Calculated properties

Within PBE0-D3(BJ), the gas-phase reaction SiH2(CH3)2 → Si(CH3)2 + H2 (remark: not checked against measurements) is found to have a reaction enthalpy at 298 K of 242.7 kJ/mol and a reaction entropy at 298 K and 1 bar of 135 J/(mol K).
Within PBE0-D3(BJ), the gas-phase reaction Al(OtBu)3 + HF → AlF(OtBu)2 + tBuOH (remark: not checked against measurements) is found to have a reaction enthalpy at 298 K of -39.6 kJ/mol and a reaction entropy at 298 K and 1 bar of 52 J/(mol K).